Computed values

With r2SCAN+rVV10, we obtain for a (11-20) slab of Pb3SnGe4Te8 (space group R3m) an E_surf of 0.43 J m⁻².

With r2SCAN+rVV10, we obtain for a (411) slab of InTe3 (space group Im-3m) an E_surf of 0.31 J m⁻².

Calculations on a (100) slab of GePoO4 (space group I4_1/a) with r2SCAN yield an E_surf of 0.79 J m⁻².

Calculations on a (010) slab of Cu2HfTe3 (space group Cc) with r2SCAN (remark: perhaps lowered by a distortion) yield an E_surf of 0.21 J m⁻².

Calculations on a (102) slab of (BF3)(SeOF2)(CF4)2 (space group P1) with r2SCAN+D4 yield an E_surf of 0.08 J m⁻².

With r2SCAN+rVV10, we obtain for a (0001) slab of LiZr3Co3SnBi2 (space group P3m1) (NSP calculation) (remark: may be polar) an E_surf of 1.78 J m⁻².

Calculations on a (100) slab of YMnCo4 (space group I-4m2) with r2SCAN yield an E_surf of 1.90 J m⁻².

Calculations on a (01-18) slab of ScSbTe3 (space group R3m) with r2SCAN+rVV10 yield an E_surf of 0.46 J m⁻².

With r2SCAN, we obtain for the (101) surface of La3Ge6N11 (space group P4bm) (remark: perhaps lowered by a distortion) an E_surf of 1.69 J m⁻².

With r2SCAN, we obtain for a (101) slab of Fe3Ni3B2 (space group P2_1) an E_surf of 2.48 J m⁻².

Calculations on the (10-10) surface of LuAlTeO6 (space group P312) with r2SCAN yield an E_surf of 1.55 J m⁻².

Calculations on a (100) slab of chalcopyrite MgSnP2 with r2SCAN yield an E_surf of 0.86 J m⁻².

Calculations on a (210) slab of RhTiSbO6 (space group P4_2nm) with r2SCAN (remark: may be polar) yield an E_surf of 1.52 J m⁻².

With r2SCAN, we obtain for a (211) slab of HfPtZn2 (space group Fm-3m) an E_surf of 1.40 J m⁻².

With r2SCAN, we obtain for a (118) slab of ScCuAl4 (space group I4/mmm) an E_surf of 1.40 J m⁻².

Calculations on a (100) slab of Ba2Te7O16 (space group C2) with r2SCAN yield an E_surf of 0.37 J m⁻².

With r2SCAN, we obtain for the (111) surface of AgCd4P11 (space group F-43m) (remark: may be polar) an E_surf of 0.27 J m⁻².

With r2SCAN, we obtain for a (10-10) slab of Cs2TiMo3O12 (space group P321) an E_surf of 0.04 J m⁻².

Calculations on a (11-20) slab of Li2CdTe2 (space group P3m1) with r2SCAN+rVV10 yield an E_surf of 0.46 J m⁻².

With r2SCAN, we obtain for a (001) slab of PrRe2Al2C (space group P4/mmm) an E_surf of 1.53 J m⁻².

With r2SCAN, we obtain for a (110) slab of HfTa2ReOsB2 (space group Amm2) an E_surf of 3.04 J m⁻².

Calculations on the (11-22) surface of YSb (space group P-6m2) with r2SCAN yield an E_surf of 0.75 J m⁻².

Calculations on a (10-10) slab of B8 BaO with r2SCAN yield an E_surf of 0.70 J m⁻².

With r2SCAN+rVV10, we obtain for a (21-30) slab of ordered Ga0.25Al0.75As (space group P6_3mc) an E_surf of 1.04 J m⁻².